With an optimally tuned hybrid with spin-orbit coupling, we obtain for RbLiMoO4 (lithium rubidium molybdate) (space group P63) a calculated bandgap energy of 7.69 eV.